First-principles data

At the r2SCAN+rVV10 level, a hexagonal Sc5Si3(0001)/cubic C(111) stack shows a shortest distance across of 2.10 Å. At the r2SCAN with HSE06 band edges level, PtGe on GaN(000-1) (remark: this method failed its lab check) shows an electron barrier of 0.99 eV and a hole barrier of 2.16 eV.